Simulation summary

Crystal; Space group; Case; Method; Remark; Net moment [μB/atom]
MnAgSe2; R3m, rhombohedral; -; hybrid DFT (HSE06); -; 1.00
MnIrO4; P2/m; -2% biaxial strain in the (100) plane; hybrid DFT (HSE06); doubtful; 0.33
Co4W2Nb; I4mm, tetragonal; -; DFT-PBEsol; -; 0.52
C14H16Cu2N8S4; P-1; at 1 GPa; r²SCAN+D3(BJ); -; 0.05